crystal & system & method & calculated energy band gap [eV] \\
\hline
ordered In0.5Ga0.5S0.5Se0.5 & 2D form, ε_biax = +3% in plane & PBE & 1.4 \\